{"compound": "Rh2TaGa", "space_group": "Fm-3m", "system": "(211) surface", "method": "r2SCAN meta-GGA", "surface energy γ [J/m^2]": 1.65}